[transition-state theory on ωB97M-V//r2SCAN+rVV10] methylated amorphous SiO2 with 2.8 Si-CH3/nm² and 1.4 OH/nm² (model of SiOCH), reaction O-H* + SiH4 → O-SiH3* + H2, in-plane cell area 1.45 nm², pressure of the gas 10 Pa (remark: r2SCAN+rVV10 missed its lab check on sticking probabilities; one patch of a glass that a learned potential made; the slab may have a lower form): Arrhenius activation energy of the reaction from the adsorbed state (250 °C) = 1.67 eV, log10 of the rate constant of the reaction from the adsorbed state in s⁻¹ (250 °C) = -4.7, log10 of the reverse rate constant in s⁻¹ (250 °C) = -13.9, log10 of the reaction probability per collision (250 °C) = -16.5
[transition-state theory on ωB97M-V//r2SCAN+rVV10] amorphous HfO2 with 6.7 OH/nm², reaction O-H* + Hf(NMe2)4 → O-Hf(NMe2)3* + HNMe2 (Hf(NMe2)4 = tetrakis(dimethylamido)hafnium) at a full inhibitor layer of trimethoxy(phenyl)silane (bound by SiPh(OMe)3 + H* → SiC8H11O2* + CH4O; 2.5 per nm²), less one molecule per cell,, in-plane cell area 1.19 nm², pressure of the gas 10 Pa (remark: not checked against measurements; a higher saddle may lie on the way; a surface atom is drawn up, over an unknown barrier; an unconfirmed saddle; one patch of a glass that a learned potential made; the reference layer relaxed to a lower form; with estimated vibrations): Arrhenius activation energy of the reaction from the adsorbed state (250 °C) = 1.00 eV, log10 of the rate constant of the reaction from the adsorbed state in s⁻¹ (250 °C) = 0.7, log10 of the reverse rate constant in s⁻¹ (250 °C) = 6.7, log10 of the reaction probability per collision (250 °C) = -8.8
[transition-state theory on r2SCAN+rVV10] a-Si3N4 slab terminated by NH2 (4.3 nm⁻²) and NH (4.3 nm⁻²), reaction C6H4N3* + H2O → benzotriazole + OH* at a full inhibitor layer of benzotriazole (bound by benzotriazole + NH2* → C6H4N3* + NH3; 3.4 per nm²), in-plane cell area 1.16 nm², pressure of the gas 10 Pa (remark: this method missed its lab check on layers' densities and losses; its edge-sharing tetrahedra may be unusually reactive; one patch of a glass that a learned potential made; the saddle covers only part of the step; the slab has a lower form; the top comes before the co-reactant splits): Arrhenius activation energy of the reaction from the adsorbed state (250 °C) = 1.74 eV, log10 of the prefactor of the reaction from the adsorbed state in s⁻¹ (250 °C) = 11.2, log10 of the rate constant of the reaction from the adsorbed state in s⁻¹ (250 °C) = -5.6, log10 of the reverse rate constant in s⁻¹ (250 °C) = -6.4, log10 of the reaction probability per collision (250 °C) = -16.2
[transition-state theory on rev-vdW-DF2//r2SCAN+rVV10] bare Cu(111), reaction [C6H5S]* + Hf(NMe2)4 → NMe2* + [C6H5S]Hf(NMe2)3 (Hf(NMe2)4 = tetrakis(dimethylamido)hafnium) at a full inhibitor layer of benzenethiol (bound by PhSH → C6H5S* + ½ H2; 5.4 per nm²), 1.48 nm² cell, gas at 10 Pa (remark: not checked against measurements; a lower path may exist; an inhibitor lifts off the surface, over an unknown barrier; from a constrained structure, not a true saddle; with estimated vibrations): Arrhenius activation energy of the reaction from the adsorbed state (250 °C) = 10.80 eV, log10 of the rate constant of the reaction from the adsorbed state in s⁻¹ (250 °C) = -94.1, log10 of the reaction probability per collision (250 °C) = -108.5
[transition-state theory on r2SCAN+rVV10] bare Ru(0001), reaction AlMe2(OiPr) → AlMe(OiPr)* + Me* (AlMe2(OiPr) = isopropoxodimethylaluminium) at a full inhibitor layer of bis(dimethylamino)dimethylsilane (bound by SiMe2(NMe2)2 → SiC6H17N2* + ½ H2; 1.9 per nm²), 1.57 nm² cell, gas at 10 Pa (remark: not checked against measurements; from a constrained structure, not a true saddle; the inhibitors move aside, over an unknown barrier; the top may be a constrained point on the way into the layer; with estimated vibrations): Arrhenius activation energy of the reaction from the adsorbed state (250 °C) = 0.72 eV, log10 of the prefactor of the reaction from the adsorbed state in s⁻¹ (250 °C) = 13.1, log10 of the rate constant of the reaction from the adsorbed state in s⁻¹ (250 °C) = 6.1, log10 of the reverse rate constant in s⁻¹ (250 °C) = 6.5, log10 of the forward rate per site in s⁻¹, ignoring the reverse reaction (250 °C) = 3.0
[transition-state theory on rev-vdW-DF2//r2SCAN+rVV10] clean TiN(100), reaction Mo(NtBu)2(NMe2)2 → Mo(NtBu)2(NMe2)* + NMe2* (Mo(NtBu)2(NMe2)2 = bis(tert-butylimido)bis(dimethylamido)molybdenum) at a full inhibitor layer of pyridine (bound by pyridine → C5H4N* + ½ H2; 4.5 per nm²), in-plane cell area 1.78 nm², pressure of the gas 10 Pa (remark: not checked against measurements; a structure isn't fully relaxed; from a constrained structure, not a true saddle; with estimated vibrations): Arrhenius activation energy of the reaction from the adsorbed state (250 °C) = 4.17 eV, log10 of the rate constant of the reaction from the adsorbed state in s⁻¹ (250 °C) = -31.6, log10 of the reaction probability per collision (250 °C) = -46.6
[transition-state theory on r2SCAN+rVV10] bare W(110), reaction [C4H11O3Si]* + Mo(CO)6 → [C4H11O3Si]Mo(CO)5* + CO at a full inhibitor layer of butyltrihydroxysilane (bound by Si(nBu)(OH)3 → SiC4H11O3* + ½ H2; 5.4 per nm²), 1.48 nm² cell, gas at 10 Pa (remark: not checked against measurements; from a constrained structure, not a true saddle; with estimated vibrations): Arrhenius activation energy of the reaction from the adsorbed state (250 °C) = 4.30 eV, log10 of the prefactor of the reaction from the adsorbed state in s⁻¹ (250 °C) = 10.0, log10 of the rate constant of the reaction from the adsorbed state in s⁻¹ (250 °C) = -31.5, log10 of the reaction probability per collision (250 °C) = -44.9
[transition-state theory on ωB97M-V//r2SCAN+rVV10] amorphous Al2O3 with 7.2 OH nm⁻² after the reaction O-H* + WCl5 → O-WCl4* + HCl, reaction WCl4* + H2 → WHCl3* + HCl, in-plane cell area 1.11 nm², pressure of the gas 10 Pa (remark: not checked against measurements; one patch of a glass that a learned potential made; the precursor's own reaction is doubtful; the slab has a lower form): Arrhenius activation energy of the reaction from the adsorbed state (250 °C) = 1.20 eV, log10 of the rate constant of the reaction from the adsorbed state in s⁻¹ (250 °C) = 0.2, log10 of the reverse rate constant in s⁻¹ (250 °C) = 5.0, Arrhenius activation energy of desorption of the gaseous product (250 °C) = 0.36 eV, log10 of the rate constant of desorption of the gaseous product in s⁻¹ (250 °C) = 11.8, log10 of the reaction probability per collision (250 °C) = -14.2